antiperovskite Sc3InB (Pm-3m), at 12 GPa by LAK → near-Fermi-level density of states (DOS, window half-width ≈ 0.2 eV) 0.817 states/eV per atom